Calculated properties

r2SCAN+rVV10 gives ZrCp(NMe2)3 adsorbed on bare W(110) (intact molecule, surface coverage 0.88 nm^-2) a min. d(N–W), adsorbate N to surface W of 2.26 Å, a min. d(H–W), adsorbate H to surface W of 2.13 Å, a largest Zr-N bond length change upon adsorption of 0.175 Å, a largest Zr-C bond length change upon adsorption of 0.110 Å and a largest C-H bond length change upon adsorption of 0.035 Å.